Relaxed structures from a DFT study of Be on Al's site at the As core of the 30° Shockley partial in AlAs (F-43m)

They can include metastable forms and reference structures, such as a clean host or a free molecule. Learned potentials proposed many of the starting structures, and made any amorphous part.

The defect in the dipole's cell (Al287As288Be, charge -1), relaxed in r2SCAN:
576
Lattice="21.4726 -19.6914 0.9582 20.3661 19.6914 -0.876 0 0 16.0645" pbc="T T T"
As 12.514 9.42 -0.377
Al 14.852 10.231 -0.254
Al 28.787 10.304 -0.312
As 17.216 6.139 -0.206
As 24.194 6.138 -0.176
Al 19.543 6.951 -0.173
Al 26.508 6.964 -0.231
As 19.516 9.409 -0.186
As 26.486 9.419 -0.234
Al 21.839 10.224 -0.182
As 14.879 12.694 -0.228
Al 17.214 13.51 -0.153
Al 24.162 13.493 -0.176
Al 24.26 3.681 -0.12
As 21.842 12.683 -0.146
As 17.278 15.97 -0.063
As 24.178 15.955 -0.099
Al 15.225 0.402 0.038
Al 22.065 0.401 0.027
Al 19.613 16.805 -0.041
As 12.986 -0.485 0.126
Al 26.906 -2.861 0.223
Al 12.953 -2.966 0.284
As 29.341 -6.951 0.383
As 31.693 -3.596 0.37
Be 10.745 -6.288 0.474
Al 31.671 -6.081 0.473
As 10.774 -4.043 0.47
As 8.55 -6.96 0.591
Al 6.118 -2.913 0.711
Al 34.048 -2.817 0.827
As 6.154 -0.434 0.851
Al 3.919 0.44 0.958
As 41.282 -0.422 1.064
Al 38.982 0.412 1.129
As 34.213 -0.374 1.225
As 4.239 2.886 1.207
Al 6.601 3.681 1.272
As 6.655 6.144 1.373
Al 34.543 3.757 1.476
As 34.582 6.204 1.51
As 32.237 3.022 1.634
Al 9.001 6.935 1.554
Al 11.347 10.267 1.609
As 11.439 2.813 1.665
As 13.706 6.138 1.708
Al 29.957 7.025 1.655
As 29.942 9.463 1.67
As 9.604 -0.641 1.755
Al 13.761 3.676 1.783
Al 27.725 3.688 1.827
As 20.709 6.134 1.842
As 27.666 6.148 1.769
Al 16.039 6.954 1.789
Al 23.029 6.951 1.831
As 16.024 9.415 1.766
As 22.999 9.407 1.822
Al 18.354 10.229 1.82
Al 25.317 10.224 1.776
As 25.325 12.678 1.808
As 30.08 -0.428 1.918
As 18.457 2.86 1.891
As 25.421 2.86 1.893
Al 20.775 3.677 1.902
As 18.369 12.69 1.856
Al 20.695 13.508 1.872
Al 23.068 16.8 1.934
As 23.254 -0.421 2.037
Al 11.783 0.392 2.049
Al 25.56 0.404 2.003
As 20.745 15.97 1.959
As 16.301 -0.419 2.1
Al 18.602 0.406 2.053
As 18.76 -16.816 2.208
Al 21.075 -15.986 2.17
As 21.143 -13.525 2.247
As 21.076 -3.692 2.18
Al 16.421 -2.88 2.208
Al 23.393 -2.876 2.182
Al 16.522 -12.684 2.308
Al 23.465 -12.707 2.255
As 16.525 -10.231 2.331
As 23.49 -10.246 2.283
Al 18.836 -9.42 2.286
Al 25.817 -9.431 2.326
As 18.815 -6.963 2.267
As 25.81 -6.97 2.297
Al 14.114 -6.181 2.34
Al 21.13 -6.149 2.251
As 14.13 -3.713 2.302
As 28.097 -3.688 2.271
Al 30.421 -2.829 2.306
Al 32.213 0.671 2.302
As 11.801 -6.95 2.367
Al 28.138 -6.146 2.366
Al 9.593 -3.061 2.354
As 30.496 -10.277 2.468
Al 11.883 -9.382 2.451
As 32.841 -6.945 2.513
Al 7.288 -6.225 2.561
Al 35.186 -6.157 2.728
As 7.268 -3.766 2.666
Al 7.514 0.399 2.734
As 35.242 -3.696 2.816
Al 37.597 -2.884 2.91
As 2.846 -0.424 2.974
Al 0.555 0.419 3.033
As 37.82 -0.429 3.114
Al 35.518 0.377 3.215
As 7.822 2.817 3.265
As 35.664 2.859 3.444
Al 33.427 7.016 3.534
Al 10.189 3.588 3.605
As 10.182 6.075 3.591
As 12.514 9.418 3.64
Al 31.144 3.831 3.674
As 31.101 6.262 3.66
Al 12.511 6.94 3.693
Al 28.787 10.254 3.69
As 14.942 2.855 3.831
As 28.888 2.862 3.824
As 17.213 6.133 3.812
As 24.194 6.137 3.837
Al 19.54 6.949 3.844
Al 26.506 6.963 3.78
As 19.519 9.409 3.829
As 26.476 9.418 3.778
Al 14.849 10.235 3.763
Al 21.843 10.228 3.833
As 14.871 12.701 3.791
Al 24.183 13.506 3.829
As 21.948 2.858 3.919
Al 17.274 3.674 3.881
Al 24.256 3.679 3.893
As 21.858 12.689 3.867
Al 17.207 13.512 3.866
As 24.227 15.973 3.912
As 26.688 -0.421 4.045
Al 22.09 0.402 4.034
Al 28.992 0.385 3.963
As 17.261 15.972 3.962
Al 19.594 16.803 3.978
As 19.792 -0.421 4.053
Al 15.078 0.404 4.075
As 22.224 -16.81 4.172
Al 17.6 -15.991 4.23
Al 24.555 -15.984 4.181
As 17.601 -3.697 4.211
As 24.573 -3.697 4.213
Al 19.906 -2.877 4.179
Al 26.895 -2.868 4.246
As 12.745 -0.433 4.189
As 17.666 -13.527 4.3
As 24.627 -13.523 4.267
Al 19.98 -12.704 4.263
Al 26.961 -12.709 4.33
As 19.998 -10.243 4.291
As 26.996 -10.243 4.347
Al 22.317 -9.427 4.287
As 15.333 -6.971 4.328
As 22.302 -6.967 4.267
Al 17.641 -6.155 4.273
Al 24.626 -6.154 4.291
Al 12.95 -2.894 4.294
As 13.056 -10.235 4.425
Al 15.363 -9.422 4.351
As 29.345 -6.946 4.399
Al 10.711 -6.168 4.429
As 31.707 -3.587 4.382
Al 29.331 -9.423 4.452
Al 31.676 -6.076 4.487
As 10.642 -3.668 4.492
As 8.401 -6.988 4.598
Al 6.189 -2.909 4.712
Al 34.086 -2.847 4.83
As 6.441 -0.438 4.815
Al 4.103 0.409 4.942
Al 32.283 0.67 4.89
As 41.216 -0.423 5.094
Al 38.92 0.415 5.165
As 4.269 2.869 5.214
As 34.423 -0.44 5.26
Al 6.618 3.672 5.27
As 6.664 6.139 5.377
Al 34.566 3.763 5.475
As 34.588 6.211 5.526
Al 9.005 6.935 5.563
Al 11.347 10.269 5.624
As 11.396 2.787 5.706
As 32.28 3.001 5.654
As 13.695 6.121 5.728
Al 29.951 7.023 5.685
As 29.936 9.464 5.694
Al 13.739 3.653 5.809
Al 27.715 3.69 5.816
As 27.659 6.149 5.782
Al 16.031 6.945 5.805
Al 23.029 6.947 5.846
As 16.021 9.408 5.78
As 22.995 9.404 5.838
Al 18.352 10.225 5.834
Al 25.313 10.215 5.796
As 25.302 12.669 5.834
As 18.462 2.861 5.904
As 25.412 2.86 5.906
Al 20.78 3.676 5.917
As 20.71 6.133 5.857
As 18.373 12.686 5.867
Al 20.699 13.508 5.882
Al 23.073 16.806 5.934
As 30.277 -0.362 5.961
Al 18.619 0.406 6.036
Al 25.527 0.403 6.034
As 20.751 15.97 5.964
As 16.323 -0.423 6.053
As 23.23 -0.425 6.066
As 18.745 -16.814 6.226
Al 21.064 -15.984 6.188
As 21.072 -3.693 6.203
Al 16.431 -2.882 6.208
Al 23.388 -2.878 6.202
As 21.138 -13.523 6.264
Al 16.528 -12.682 6.323
Al 23.46 -12.699 6.272
As 23.49 -10.238 6.299
Al 18.838 -9.418 6.304
Al 25.819 -9.423 6.344
As 18.811 -6.962 6.287
As 25.818 -6.96 6.313
Al 14.176 -6.177 6.346
Al 21.127 -6.151 6.269
As 14.136 -3.717 6.284
As 28.122 -3.667 6.284
Al 30.451 -2.792 6.318
Al 11.656 0.383 6.27
As 16.527 -10.228 6.352
Al 11.896 -9.448 6.443
As 11.874 -7.004 6.428
Al 28.149 -6.131 6.382
As 30.498 -10.277 6.482
As 32.838 -6.943 6.53
Al 7.249 -6.223 6.63
Al 9.544 -3.023 6.623
As 7.235 -3.774 6.721
Al 35.182 -6.155 6.755
As 35.229 -3.694 6.858
Al 37.581 -2.876 6.938
As 2.875 -0.416 6.918
Al 0.577 0.419 7.001
Al 7.373 0.433 6.957
As 37.769 -0.417 7.174
As 9.543 -0.614 7.255
Al 35.468 0.44 7.304
As 7.782 2.857 7.303
As 35.662 2.899 7.473
Al 10.167 3.607 7.637
As 10.174 6.088 7.609
Al 33.425 7.011 7.555
Al 31.122 3.765 7.666
As 31.111 6.214 7.668
Al 12.508 6.944 7.71
As 12.514 9.421 7.655
Al 28.775 10.238 7.719
As 14.965 2.858 7.844
As 28.854 2.885 7.83
As 17.218 6.142 7.827
Al 26.501 6.949 7.801
As 19.517 9.41 7.846
As 26.468 9.404 7.798
Al 14.853 10.231 7.778
As 14.881 12.695 7.804
Al 29.027 0.436 7.913
As 21.945 2.855 7.938
Al 17.285 3.686 7.893
Al 24.257 3.676 7.913
As 24.187 6.132 7.856
Al 19.544 6.952 7.859
Al 21.84 10.224 7.85
As 21.841 12.683 7.886
Al 17.216 13.511 7.879
Al 24.159 13.497 7.855
As 24.175 15.957 7.932
As 26.726 -0.412 8.032
As 17.279 15.971 7.968
Al 19.614 16.805 7.991
As 19.756 -0.417 8.078
Al 15.235 0.413 8.07
Al 22.065 0.399 8.06
As 22.23 -16.811 8.178
Al 24.562 -15.986 8.184
As 17.585 -3.691 8.232
As 24.581 -3.691 8.227
Al 19.894 -2.874 8.197
As 12.992 -0.463 8.159
Al 17.606 -15.984 8.255
As 17.668 -13.521 8.32
As 24.63 -13.525 8.273
Al 19.982 -12.702 8.281
Al 26.966 -12.719 8.339
As 20.001 -10.241 8.308
Al 22.32 -9.424 8.305
As 22.305 -6.965 8.283
Al 17.642 -6.151 8.297
Al 24.629 -6.15 8.306
Al 13.014 -2.931 8.314
Al 26.905 -2.861 8.255
As 26.996 -10.25 8.36
Al 15.359 -9.422 8.37
As 15.331 -6.965 8.363
As 29.341 -6.951 8.415
As 31.693 -3.596 8.402
As 13.045 -10.227 8.458
Al 29.33 -9.428 8.466
Al 10.75 -6.313 8.498
Al 31.671 -6.08 8.506
As 10.777 -3.899 8.503
As 8.404 -7.013 8.624
Al 6.111 -2.905 8.742
Al 34.048 -2.817 8.859
As 6.154 -0.429 8.882
Al 3.916 0.441 8.989
As 41.282 -0.422 9.097
Al 38.982 0.412 9.161
As 4.238 2.887 9.239
As 34.213 -0.373 9.257
Al 6.599 3.684 9.305
As 6.655 6.147 9.406
Al 34.543 3.758 9.51
As 34.58 6.208 9.549
Al 9.001 6.936 9.586
Al 11.347 10.268 9.641
As 11.44 2.817 9.697
As 32.237 3.023 9.667
As 13.707 6.139 9.741
Al 29.957 7.015 9.691
As 29.939 9.458 9.711
As 9.599 -0.623 9.789
Al 13.762 3.678 9.817
As 27.664 6.145 9.803
Al 16.04 6.955 9.822
As 16.024 9.416 9.799
Al 25.314 10.219 9.817
As 25.306 12.675 9.847
As 18.457 2.861 9.924
As 25.42 2.859 9.926
Al 20.775 3.676 9.935
Al 27.725 3.686 9.86
As 20.708 6.134 9.875
Al 23.028 6.949 9.865
As 22.996 9.406 9.855
Al 18.354 10.23 9.853
As 18.371 12.69 9.889
Al 20.698 13.508 9.908
As 30.08 -0.428 9.951
Al 25.56 0.403 10.036
As 20.745 15.97 9.992
Al 23.067 16.801 9.97
As 16.302 -0.417 10.134
As 23.253 -0.422 10.07
Al 11.786 0.398 10.089
Al 18.604 0.406 10.086
As 18.76 -16.816 10.24
Al 21.075 -15.986 10.202
As 21.076 -3.692 10.213
Al 16.431 -2.877 10.245
Al 23.392 -2.876 10.215
As 21.142 -13.525 10.279
Al 16.523 -12.685 10.341
Al 23.465 -12.707 10.287
As 23.489 -10.246 10.315
Al 18.838 -9.42 10.319
As 18.813 -6.962 10.305
As 25.809 -6.97 10.328
Al 21.129 -6.15 10.284
As 14.135 -3.709 10.344
As 28.097 -3.688 10.303
Al 30.421 -2.829 10.339
Al 32.213 0.672 10.335
As 16.526 -10.231 10.368
Al 25.817 -9.431 10.358
Al 14.173 -6.172 10.389
Al 28.138 -6.146 10.399
Al 9.572 -3.026 10.439
As 30.496 -10.276 10.5
Al 11.897 -9.444 10.503
As 11.872 -6.998 10.544
As 32.841 -6.944 10.545
Al 7.253 -6.211 10.653
As 7.257 -3.757 10.701
Al 35.187 -6.157 10.76
As 35.242 -3.696 10.848
Al 7.506 0.408 10.77
Al 37.597 -2.884 10.942
As 2.846 -0.424 11.007
As 37.82 -0.429 11.146
Al 0.555 0.419 11.065
Al 35.518 0.377 11.247
As 7.82 2.823 11.298
As 35.664 2.859 11.477
Al 10.19 3.588 11.64
As 10.182 6.075 11.623
Al 33.427 7.017 11.58
Al 31.144 3.831 11.709
As 31.101 6.262 11.697
Al 12.511 6.94 11.727
As 12.514 9.418 11.673
Al 28.787 10.254 11.741
As 17.213 6.133 11.844
Al 26.506 6.963 11.816
As 26.476 9.418 11.814
Al 14.849 10.235 11.796
As 14.871 12.701 11.823
As 14.942 2.855 11.864
As 28.889 2.862 11.857
Al 17.274 3.674 11.914
Al 24.256 3.679 11.926
As 24.194 6.137 11.871
Al 19.54 6.949 11.877
As 19.519 9.409 11.862
Al 21.843 10.228 11.869
As 21.858 12.689 11.904
Al 17.207 13.511 11.899
Al 24.183 13.506 11.88
As 24.225 15.973 11.947
Al 28.992 0.385 11.996
As 21.948 2.858 11.952
As 17.261 15.972 11.994
Al 19.594 16.803 12.012
As 19.792 -0.421 12.087
As 26.688 -0.421 12.078
Al 15.078 0.403 12.111
Al 22.09 0.402 12.067
As 22.224 -16.81 12.204
Al 24.554 -15.983 12.213
As 17.601 -3.697 12.25
As 24.573 -3.697 12.246
Al 19.906 -2.877 12.214
As 12.744 -0.434 12.224
Al 17.6 -15.991 12.263
As 17.666 -13.527 12.333
As 24.627 -13.522 12.299
Al 19.98 -12.704 12.295
As 19.998 -10.243 12.324
Al 22.317 -9.427 12.32
As 22.302 -6.967 12.3
Al 17.642 -6.155 12.317
Al 24.626 -6.154 12.323
Al 12.95 -2.895 12.344
Al 26.895 -2.868 12.279
Al 26.961 -12.709 12.363
As 26.996 -10.242 12.379
Al 15.363 -9.421 12.388
As 15.334 -6.97 12.392
As 29.345 -6.946 12.43
As 31.707 -3.587 12.414
As 13.057 -10.234 12.491
Al 29.331 -9.423 12.484
Al 31.676 -6.076 12.519
As 10.642 -3.667 12.543
As 8.4 -6.988 12.649
Al 10.712 -6.168 12.583
Al 6.187 -2.907 12.761
Al 34.086 -2.848 12.862
As 6.44 -0.436 12.85
Al 32.283 0.67 12.923
Al 4.103 0.41 12.977
As 41.216 -0.423 13.127
Al 38.92 0.414 13.198
As 4.269 2.869 13.246
As 34.424 -0.441 13.291
Al 6.618 3.672 13.306
As 6.664 6.139 13.41
Al 34.567 3.762 13.51
As 34.59 6.208 13.565
Al 9.005 6.935 13.596
As 11.395 2.782 13.739
As 32.28 3 13.687
Al 29.951 7.035 13.722
As 29.94 9.471 13.737
Al 11.347 10.269 13.656
Al 13.737 3.65 13.843
Al 27.715 3.693 13.85
As 13.694 6.118 13.761
As 27.662 6.152 13.816
Al 16.03 6.944 13.838
As 16.02 9.407 13.812
Al 25.316 10.219 13.837
As 18.462 2.86 13.937
As 25.413 2.861 13.939
As 20.711 6.133 13.89
Al 23.03 6.949 13.88
As 22.998 9.405 13.871
Al 18.352 10.225 13.867
As 18.371 12.686 13.901
As 25.319 12.672 13.875
Al 20.698 13.507 13.917
As 30.277 -0.362 13.993
Al 20.779 3.677 13.95
As 20.751 15.969 13.997
Al 23.074 16.805 13.971
As 16.321 -0.426 14.087
As 23.23 -0.424 14.098
Al 18.616 0.404 14.07
Al 25.527 0.404 14.067
Al 21.064 -15.984 14.22
As 21.073 -3.693 14.236
Al 16.42 -2.886 14.245
Al 23.388 -2.877 14.235
As 18.745 -16.815 14.258
As 21.138 -13.523 14.296
Al 23.46 -12.699 14.305
As 23.49 -10.238 14.331
Al 18.837 -9.419 14.338
As 18.814 -6.962 14.325
As 25.818 -6.96 14.345
Al 21.129 -6.151 14.303
As 14.13 -3.722 14.327
As 28.122 -3.667 14.316
Al 11.652 0.377 14.311
Al 16.528 -12.68 14.357
As 16.527 -10.228 14.388
Al 25.819 -9.423 14.376
Al 14.115 -6.188 14.398
Al 28.149 -6.131 14.414
Al 30.451 -2.792 14.351
As 30.497 -10.277 14.514
Al 11.884 -9.383 14.496
As 11.81 -6.952 14.609
As 32.838 -6.943 14.562
Al 7.282 -6.234 14.722
Al 9.564 -3.056 14.708
Al 35.182 -6.155 14.787
As 7.239 -3.779 14.756
As 35.229 -3.694 14.89
Al 37.582 -2.877 14.971
As 2.874 -0.416 14.952
Al 0.577 0.419 15.034
Al 7.38 0.424 14.994
As 37.769 -0.418 15.206
As 9.546 -0.632 15.291
Al 35.468 0.438 15.336
As 7.784 2.851 15.335
As 35.664 2.896 15.505
As 10.174 6.087 15.642
Al 33.422 7.023 15.587
Al 10.167 3.605 15.669
Al 31.122 3.768 15.698
As 31.111 6.215 15.7
Al 12.508 6.943 15.742
Al 29.028 0.437 15.946
As 14.962 2.851 15.876
As 28.855 2.886 15.863
Al 17.281 3.682 15.926
As 21.947 2.858 15.971
As 19.757 -0.417 16.111
As 26.726 -0.411 16.064
As 22.23 -16.811 16.211
Al 24.562 -15.986 16.217
Al 19.892 -2.874 16.23
Al 17.606 -15.984 16.287
As 24.63 -13.525 16.306
Al 19.982 -12.702 16.314
As 20.002 -10.242 16.341
Al 22.32 -9.425 16.337
As 22.308 -6.965 16.316
Al 17.631 -6.152 16.329
Al 24.631 -6.15 16.338
As 17.585 -3.691 16.265
As 24.582 -3.691 16.259
As 17.669 -13.522 16.352
Al 26.966 -12.72 16.372
As 26.996 -10.251 16.393
Al 15.349 -9.414 16.403
As 15.324 -6.961 16.395
As 13.039 -10.22 16.491
Al 29.33 -9.428 16.499
